Calculated properties

formula, system, method, Zr-O Wiberg bond order (bond to the leaving group), intrinsic atomic orbital charge on the central Zr [e], intrinsic atomic orbital charge on the leaving O [e]
second transition state (TS2) in the mechanism by which H3PO4 cleaves the Zr–O bond of Zr(OH)3-OZr(OH)3 (a cluster representing ZrO2) in water, "4 further explicit waters, etchant at 1 mol/L, a path on which the metal first binds the new group; at this point: H transfer", ωB97M-V/SMD//B3LYP-D4, 0.30, 1.75, -0.76